MoRu5Si4 (P4/mmm) was studied in DFT (r2SCAN), where its elastic stiffness c33 equals 500.8 GPa, its elastic stiffness c44 equals 88.33 GPa, its Poisson's ratio (Voigt–Reuss–Hill average) equals 0.312, its longitudinal sound velocity vl (polycrystalline) equals 6.951 km s⁻¹, its S-wave velocity of the polycrystalline material equals 3.630 km s⁻¹ and its ΘD (elastic) equals 517.2 K.